{"compound": "the reaction Ru(C6H6)(chd)* → Ru(C6H6)* + chd* on Ru(10-15) precovered with 1.2 chd per nm²", "system": "1.69 nm² cell, chd: 1,3-cyclohexadiene", "method": "harmonic transition-state theory on rev-vdW-DF2", "remark": "this method missed its lab check on clean surfaces' barriers; an adsorbate's ring lies on the surface, and has nearly left its metal; DFT didn't follow the whole path; may be too fast, as any rise to the separated fragments isn't counted", "log₁₀ of the forward rate constant k_f (s⁻¹) at 200 °C": 11.3, "log₁₀ of the forward rate constant k_f (s⁻¹) at 300 °C": 11.5, "log₁₀ of the forward rate constant k_f (s⁻¹) at 400 °C": 11.6}
{"compound": "the reaction Ta(CH3O)4(NH3)* → Ta(CH3O)4* + NH3* on N-terminated ε-TaN(10-11)", "method": "harmonic transition-state theory on r²SCAN+rVV10//rev-vdW-DF2", "remark": "the same calculation in rev-vdW-DF2 missed its lab check on barriers", "log₁₀ of the forward rate constant k_f (s⁻¹) at 200 °C": 7.3, "log₁₀ of the forward rate constant k_f (s⁻¹) at 300 °C": 8.6, "log₁₀ of the forward rate constant k_f (s⁻¹) at 400 °C": 9.4, "log10 k_b (s⁻¹ per site, unit coverages) at 300 °C": -2.1}
{"compound": "the reaction Al(C2H5)2* + CuI* → Al(C2H5)2I* + Cu* on Al/Cu-terminated θ-CuAl2(101)", "method": "harmonic transition-state theory on r²SCAN+rVV10//rev-vdW-DF2", "remark": "the same calculation in rev-vdW-DF2 missed its lab check on barriers", "common logarithm of the rate constant of the forward reaction in s⁻¹ per site, at 200 °C and unit coverages": 10.6, "common logarithm of the rate constant of the forward reaction in s⁻¹ per site, at 300 °C and unit coverages": 10.7, "common logarithm of the rate constant of the forward reaction in s⁻¹ per site, at 400 °C and unit coverages": 10.9}
{"compound": "surface step MoO2Br2* + Si* → MoO2Br* + SiBr* on the Mo/Si-terminated (110) surface of tetragonal MoSi2", "method": "harmonic transition-state theory on r²SCAN+rVV10//rev-vdW-DF2", "remark": "the same calculation in rev-vdW-DF2 missed its lab check on barriers", "common logarithm of the rate constant of the forward reaction in s⁻¹ per site, at 200 °C and unit coverages": 3.2, "common logarithm of the rate constant of the forward reaction in s⁻¹ per site, at 300 °C and unit coverages": 5.0, "common logarithm of the rate constant of the forward reaction in s⁻¹ per site, at 400 °C and unit coverages": 6.3, "log10 k_b (s⁻¹ per site, unit coverages) at 300 °C": 9.6}